HSE run on SnSrS2 (space group #11) finished: volume = 26.6 Å³ per atom
r²SCAN run on Cu2Ag5(101) (space group #139), 11.3 Å thin film finished: density of states within about 0.2 eV of the Fermi level = 0.266 states/eV per atom
rev-vdW-DF2 run on SnHg3Se4 (space group Pmn21), (010) surface, 15.0 Å film finished: ionization potential = 4.68 eV
r²SCAN-L run on Al4CuPdSc2 (space group #38) (remark: doubtful: it includes the strain energy of another functional's geometry) finished: formation energy = -0.61 eV per atom
GGA-PBEsol run on Cs2BaHg2S4 (space group C2/m) finished: bulk modulus = 22 GPa
GGA-PBEsol run on AuPtRhTi(100) (space group #119), 9.9 Å thin film finished: density of states within about 0.2 eV of the Fermi level = 0.740 states/eV per atom
LDA run on r-Al2Ti finished: density of states within about 0.4 eV of the Fermi level = 0.455 states/eV per atom
GGA-PBEsol run on Sn2Cu3Ni6Sb (space group #164) finished: volume = 12.8 Å³ per atom
HSE run on MnNiS4 (space group Imma), N substituting for S (next to 2 Mn and 1 Ni), 6.25% N (remark: not the ground state) finished: density of states within about 0.4 eV of the Fermi level = 0.101 states/eV per atom, spin polarisation near the Fermi level = 78.56 %, net spin moment of the cell = 11 μB, largest spin moment on one atom = 3.363 μB
r²SCAN+rVV10 run on fergusonite yttrium niobate, Mo dopant on an Y site (MoY), 1-in-4 replacement finished: net spin moment of the cell = 3 μB
PET-MAD-S 1.6 (machine-learned potential) run on VSiSb (space group #129), neutral N interstitial defect (N_i), 24 atoms per supercell, pure elements as reference finished: formation energy = 1.53 eV
vdW-DF run on AuRuNb(100) (space group #63), 7.6 Å thin film finished: work function = 3.85 eV